{"compound": "Cd₂NF", "space_group": "I4₁/amd", "method": "r2SCAN+rVV10", "formation energy [eV per atom]": -0.72}
{"compound": "PdTeSe", "space_group": "P3m1", "method": "r2SCAN+rVV10", "formation energy [eV per atom]": -0.34}
{"compound": "Sn₃WTeSe₄", "space_group": "Pc", "method": "HSE06+D3", "formation energy [eV per atom]": -0.46}
{"compound": "SrCa₂GeI₂", "space_group": "C2/m", "method": "r2SCAN+rVV10", "formation energy [eV per atom]": -1.30}
{"compound": "K16N15ClO16F32", "space_group": "Cm", "method": "r2SCANh", "formation energy [eV per atom]": -1.41}
{"compound": "MoGe₂", "space_group": "P6₂22", "method": "r2SCAN meta-GGA", "formation energy [eV per atom]": -0.05}
{"compound": "Cs₃RbLi₃Te₃", "space_group": "P4/nmm", "method": "r2SCAN+rVV10", "formation energy [eV per atom]": -1.12}
{"compound": "Li4Hg16Zn13Mn2Se32", "space_group": "Cmm2", "method": "r2SCAN+rVV10", "formation energy [eV per atom]": -0.54}
{"compound": "ScHf2NbC3N", "space_group": "R3m", "method": "r2SCAN meta-GGA", "formation energy [eV per atom]": -1.24}
{"compound": "ScZr₃C₃", "space_group": "C2/m", "method": "r2SCAN+rVV10", "formation energy [eV per atom]": -0.91}
{"compound": "Ba₄LaAsS₄", "space_group": "I4/m", "method": "r2SCAN+rVV10", "formation energy [eV per atom]": -2.27}
{"compound": "CsBa₄Si₅", "space_group": "Pmmn", "method": "r2SCAN+rVV10", "formation energy [eV per atom]": -0.46}
{"compound": "Mo₆Se₇", "space_group": "R3", "method": "r2SCAN meta-GGA", "formation energy [eV per atom]": -0.45}
{"compound": "Pb₄Sn₁₁MoTe₁₆", "space_group": "I4/mmm", "method": "r2SCAN+rVV10", "formation energy [eV per atom]": -0.27}
{"compound": "Al23SnB8N32", "space_group": "P1", "method": "r2SCAN meta-GGA", "formation energy [eV per atom]": -1.26}
{"compound": "Sr₂Cu₂Al", "space_group": "Immm", "method": "r2SCAN meta-GGA", "formation energy [eV per atom]": -0.15}
{"compound": "ScHf3N4Te2", "space_group": "P-3m1", "method": "DFT (PBEsol)", "formation energy [eV per atom]": -1.53}
{"compound": "KGaZrSe4", "space_group": "C2/m", "method": "HSE06 hybrid DFT", "formation energy [eV per atom]": -1.21}
{"compound": "TiPdPtAl₇", "space_group": "I4mm", "method": "r2SCAN meta-GGA", "formation energy [eV per atom]": -0.66}
{"compound": "Hf₁₂Al₄C₇", "space_group": "P-3m1", "method": "r2SCAN meta-GGA", "formation energy [eV per atom]": -0.83}
{"compound": "Y₄Si₃", "space_group": "I-43d", "method": "r2SCAN meta-GGA", "formation energy [eV per atom]": -0.83}
{"compound": "Ba3Ga3Ge2TaO14", "space_group": "P321", "method": "r2SCAN meta-GGA", "formation energy [eV per atom]": -2.59}
{"compound": "InGa₃", "space_group": "I-42d", "method": "r2SCAN+rVV10", "formation energy [eV per atom]": 0.10}
{"compound": "CaO2", "space_group": "C2/c", "experiment": "CaO2 (tetragonal, I4/mmm): formation enthalpy = -659 kJ/mol", "method": "HSE06 hybrid DFT", "formation energy [eV per atom]": -1.98}